DFT results

Ag [Fm-3m], adsorbed atomic S on the (111) surface, unreconstructed, with the A step (close-packed, with a square microfacet), on the vicinal (557) surface with terraces 14.1 Å wide, one S per 8.6 Å of step / r2SCAN+rVV10 on rescaled PBEsol geometries (remark: not checked against measurements; sensitive to the k-mesh) / E_terrace − E_step (total energies at the most stable site of each kind, positive if the step is preferred): 0.31 eV / step energy change Δβ per unit length (S moved from terrace to step): -36 meV/Å / log10 of the step-to-terrace site occupancy ratio (most stable site of each, dilute Boltzmann estimate at 25 °C): 5.2 / log10 of the step-to-terrace site occupancy ratio (most stable site of each, dilute Boltzmann estimate at 200 °C): 3.3 / log10 of the step-to-terrace site occupancy ratio (most stable site of each, dilute Boltzmann estimate at 400 °C): 2.3
Pd [Fm-3m], solute Cd on the (111) surface, unreconstructed, with the A step (close-packed, with a square microfacet), on the vicinal (557) surface with terraces 13.4 Å wide, one Cd per 8.2 Å of step / RPBE on rescaled PBEsol geometries (remark: not checked against measurements) / E_terrace − E_step (total energies at the most stable site of each kind, positive if the step is preferred): 0.06 eV / step energy change Δβ per unit length (Cd moved from terrace to step): -7 meV/Å / log10 of the step-to-terrace site occupancy ratio (most stable site of each, dilute Boltzmann estimate at 25 °C): 1.0 / log10 of the step-to-terrace site occupancy ratio (most stable site of each, dilute Boltzmann estimate at 200 °C): 0.7 / log10 of the step-to-terrace site occupancy ratio (most stable site of each, dilute Boltzmann estimate at 400 °C): 0.5
Cu [Fm-3m], solute element Al at the (100)-oriented free surface, unreconstructed, with the step along [011], on the vicinal (9 -1 1) surface with terraces 11.4 Å wide, one Al per 7.6 Å of step / GGA-PBEsol (remark: not checked against measurements; the binding is too near zero to tell its sign) / E_terrace − E_step (total energies at the most stable site of each kind, positive if the step is preferred): 0.04 eV / step energy change Δβ per unit length (Al moved from terrace to step): -5 meV/Å / log10 of the step-to-terrace site occupancy ratio (most stable site of each, dilute Boltzmann estimate at 25 °C): 0.6 / log10 of the step-to-terrace site occupancy ratio (most stable site of each, dilute Boltzmann estimate at 200 °C): 0.4 / log10 of the step-to-terrace site occupancy ratio (most stable site of each, dilute Boltzmann estimate at 400 °C): 0.3
Ru [P63/mmc], F adatom on the (0001) surface, unreconstructed, with the A step (close-packed, with a square microfacet), on the vicinal (01-19) surface with terraces 10.5 Å wide on average, between A and B steps in turn, one F per 8.1 Å of step / RPBE on rescaled PBEsol geometries (remark: not checked against measurements) / E_terrace − E_step (total energies at the most stable site of each kind, positive if the step is preferred): 0.56 eV / step energy change Δβ per unit length (F moved from terrace to step): -69 meV/Å / log10 of the step-to-terrace site occupancy ratio (most stable site of each, dilute Boltzmann estimate at 25 °C): 9.5 / log10 of the step-to-terrace site occupancy ratio (most stable site of each, dilute Boltzmann estimate at 200 °C): 6.0 / log10 of the step-to-terrace site occupancy ratio (most stable site of each, dilute Boltzmann estimate at 400 °C): 4.2
Mo [Im-3m], adsorbed atomic F on the (110) surface, unreconstructed, with the step along [1-11], on the vicinal (5 4 -1) surface with terraces 11.5 Å wide, one F per 8.1 Å of step / RPBE on rescaled PBEsol geometries (remark: not checked against measurements) / E_terrace − E_step (total energies at the most stable site of each kind, positive if the step is preferred): 0.70 eV / step energy change Δβ per unit length (F moved from terrace to step): -85 meV/Å / log10 of the step-to-terrace site occupancy ratio (most stable site of each, dilute Boltzmann estimate at 25 °C): 11.9 / log10 of the step-to-terrace site occupancy ratio (most stable site of each, dilute Boltzmann estimate at 200 °C): 7.5 / log10 of the step-to-terrace site occupancy ratio (most stable site of each, dilute Boltzmann estimate at 400 °C): 5.3
Pt [Fm-3m], H adatom on the (111) surface, unreconstructed, with the A step (close-packed, with a square microfacet), on the vicinal (557) surface with terraces 13.6 Å wide, one H per 8.3 Å of step / GGA-PBEsol (remark: not checked against measurements) / E_terrace − E_step (total energies at the most stable site of each kind, positive if the step is preferred): 0.19 eV / step energy change Δβ per unit length (H moved from terrace to step): -23 meV/Å / log10 of the step-to-terrace site occupancy ratio (most stable site of each, dilute Boltzmann estimate at 25 °C): 3.2 / log10 of the step-to-terrace site occupancy ratio (most stable site of each, dilute Boltzmann estimate at 200 °C): 2.0 / log10 of the step-to-terrace site occupancy ratio (most stable site of each, dilute Boltzmann estimate at 400 °C): 1.4
Rh [Fm-3m], solute element Ni at the (111)-oriented free surface, unreconstructed, with the B step (close-packed, with a triangular microfacet), on the vicinal (332) surface with terraces 12.3 Å wide, one Ni per 8.0 Å of step / GGA-PBEsol (remark: not checked against measurements) / E_terrace − E_step (total energies at the most stable site of each kind, positive if the step is preferred): 0.16 eV / step energy change Δβ per unit length (Ni moved from terrace to step): -20 meV/Å / log10 of the step-to-terrace site occupancy ratio (most stable site of each, dilute Boltzmann estimate at 25 °C): 2.7 / log10 of the step-to-terrace site occupancy ratio (most stable site of each, dilute Boltzmann estimate at 200 °C): 1.7 / log10 of the step-to-terrace site occupancy ratio (most stable site of each, dilute Boltzmann estimate at 400 °C): 1.2